First-principles data

* bare Ru(0001), reaction [C4H7O2]* + Hf(NMe2)4 → NMe2* + [C4H7O2]Hf(NMe2)3* (Hf(NMe2)4 = tetrakis(dimethylamido)hafnium) at a full inhibitor layer of butanoic acid (bound by nPrCOOH → C4H7O2* + ½ H2; 6.3 per nm²), 1.57 nm² cell: rev-vdW-DF2//r²SCAN+rVV10 (remark: not checked against measurements; a surface atom is drawn up, over an unknown barrier; from a constrained structure, not a true saddle; its electronic state is in doubt) ΔE‡ relative to the separated reactants 8.80 eV, activation barrier from the adsorbed state 9.28 eV